Calculated properties

harmonic transition-state theory on optB88-vdW//rev-vdW-DF2 predicts that the bimolecular surface reaction of WCl5 and AlH3Cl adsorbates to WHCl5 and AlH2Cl adsorbates on the (110) face of tungsten (remark: the same calculation in rev-vdW-DF2 missed its lab check on barriers; the barrier may be far too high, as the path may not begin at the reactant's lowest pose; only an estimate, as no saddle converged) has a log10 of the forward rate constant in s⁻¹ at 200 °C, per site at unit coverages of -5.9, a log10 of the forward rate constant in s⁻¹ at 300 °C, per site at unit coverages of -2.7 and a log10 of the forward rate constant in s⁻¹ at 400 °C, per site at unit coverages of -0.5.
PBEsol (partly with r2SCAN force constants) + T-matrix and Boltzmann transport gives interstitial Cu (Cu_{i}) in cubic magnesium monoxide [Fm-3m, #225] (1E20 defects/cc, defect charge +1, free-carrier scattering off) (remark: the same calculation in r2SCAN missed its lab check on dopants that give free carriers; the defect's scattering is probably a little low; may not be converged in the phonon mesh; rough, as an atom is too loosely held to be harmonic) a κ_lat at 300 K with defect-induced IFC changes alone (defect mass set to zero) of 33.5 W/m·K.
CCSD(T)//ωB97X-D3(BJ) predicts that the fragmentation of an isolated GaCl2(OH2) molecule into GaCl2⁻ and H2O upon electron attachment (remark: not checked against measurements) has a thermochemical onset at 0 K of -2.52 eV.
binary-encounter-Bethe (BEB) theory on Hartree-Fock orbitals with an ωB97M-V threshold predicts that gaseous Cl2 (name: chlorine) (remark: not checked against measurements) has an electron impact energy at maximum σ_ion of 71 eV.
LAK gives Ni2VGa [Fm-3m] (r2SCAN structure) (remark: the lattice has imaginary phonons at 295 K in one or more functionals) a ρ₀λ figure of merit in the constant-mean-free-path approximation of 11.1 ×10⁻¹⁶ Ω m².
PBEsol ΔSCF on r2SCAN+rVV10 geometries predicts that a Si atom (in Cl3Si; bonded to 3 Cl, and to O of the surface) of reacted SiHCl3 (split into Cl3Si (on O) and H (on Si)) on dried a-SiO2 with strained, exposed Si atoms and 1.4 free OH groups per nm² (surface concentration Γ = 0.69 nm⁻²) (remark: its lab check passed, but had no case like this; one small patch, and a learned potential made the glass; the surface is metastable, as it has a lower form; other products may be lower) has a Si 2p3/2 binding energy (referenced to the vacuum level of the adsorbate-free surface, calibrated to one measured line) of 109.09 eV and a Si 2p3/2 CLS relative to the substrate component of 0.52 eV.
TASK gives the oxygen vacancy with adjacent nitrogen substitution (2 N for 2 O) close to the interface of amorphous SiO2 on amorphous InGaZnO4 (model 2) (a-InGaZnO4 side of interface 1, d = 3.2 Å) (remark: one site in one model; a nearby site is lower; a lower state of another sort isn't counted; the defect moves or rebonds away from this site; includes a wider rearrangement of the stack; an unsure charge correction; the same calculation in HSE06 missed its lab check) a (+4/0) charge transition level above the a-InGaZnO4 VBM of 1.45 eV.
r2SCAN ΔSCF on r2SCAN+rVV10 geometries gives a surface Cu atom (bonded to 9 Cu, and to Cl and Al of the adsorbate; 0.1 Å above the adsorbate-free surface's top heavy atom) beside intact adsorbed AlMe2Cl on pristine copper (111) substrate (surface concentration Γ = 1.14 nm⁻²) (remark: its lab check passed, but had no case like this) a binding energy of the Cu 2p3/2 photoemission line (zero at the Fermi level, calibrated using one measured line) of 932.69 eV, a Cu 2p3/2 CLS relative to the substrate component of -0.11 eV, an initial-state contribution to the Cu 2p3/2 core-level shift relative to the substrate peak of -0.09 eV and a Cu 2p3/2 XPS shift due to final-state effects, measured from the substrate's own peak of -0.02 eV.
r2SCAN+rVV10 gives rearranged NH2/NH-terminated amorphous Si3N4 after adsorption of 3.4 HF/nm² (surface unit cell of 1.16 nm²) (remark: a rebuilt layer, which a real surface needn't reach; one patch of a glass that a learned potential made) a mean net atomic charge (Bader) of added H with 1 N neighbors of 0.40 e and a mean length of the H-N bonds formed by added H with N coordination number 1 of 1.013 Å.
DD-RSH-CAM predicts that interstitial Ti (Ti_{i}) in zinc-blende aluminium arsenide [F-43m, #216] (remark: a lower state may be missing; a further charge may be stable; this method missed its lab check) has a highest stable charge state of 2 e and a lowest thermodynamically stable charge state of 0.00 e.
r2SCAN+rVV10 gives brookite TiO2 with 4 Y for Ti and 2 O vacancies in 8 formula units (lowest-energy config. found, stress = 0, SG P21/c) (remark: not checked against measurements; the brookite cell is probably only metastable; the brookite cell is partly reconstructed; the brookite cell's phonons weren't tested) a length of the shortest cell axis of 5.413 Å, a second-longest unit-cell edge of 5.590 Å, a lattice constant along the longest crystallographic axis of 10.716 Å, a V/f.u. of 39.79 Å³ and a largest deviation of an atom from its ideal position of 1.24 Å.
B3LYP-D4/C-PCM predicts that the aqueous cleavage of the B-O bond of B(OH)2-OPO(OH)2 (a cluster model of borophosphosilicate glass) by water (helped by H3PO4) (associative attack at 1 molar etchant, with 3 more water molecules included explicitly) (remark: this method missed its lab check) has a Gibbs free energy increase at 25 °C between the two points that define the ωB97M-V barrier of 28.4 kJ mol⁻¹.
DFT-r2SCAN predicts that the Σ25 (710)[001] symmetric tilt grain boundary in rock-salt TiN (remark: not checked against measurements) has a W_sep of 1.42 J m-2.
DFT-r2SCAN predicts that interstitial C (C_{i}) in β-gallium sesquioxide (charge +4, Cs symmetry, local vibrational mode: the 4th highest of 4 found about its light atoms) (remark: its lab check passed, but had no case like this; further local modes may be missing; may lie within the host's longitudinal optical band) has a ¹²C→¹³C isotope shift of the harmonic frequency for the defect's C atom of -23.3 cm⁻¹.
rev-vdW-DF2 predicts that an ordered monolayer of the alkyne C20H38 (Si-H* + R-C≡CH → Si-CH=CHR*, R = octadecyl) on (2×1)-reconstructed Si(100) surface with each dimer atom capped by a single H (grafting density 3.38 molecules/nm², 2 per simulation cell) (remark: this kind of calculation missed its lab check) has a z_max(molecules) − z_max(uncoated surface), excluding H atoms of 15.1 Å.
optB88-vdW//r2SCAN+rVV10 gives MoCl5 adsorbed on a full inhibitor layer of 1-octanethiol (bound by OctSH → C8H17S* + ½ H2; 5.9 per nm²), less one molecule per cell, on clean (110) surface of molybdenum (1.54 nm² surface unit cell) (remark: not checked against measurements; it binds more strongly between the inhibitors; the adsorbed precursor is ionized, so this holds only at about one per cell; the reference layer relaxed to a lower form) an energy change on adsorption of the intact molecule (negative if bound) of -1.44 eV.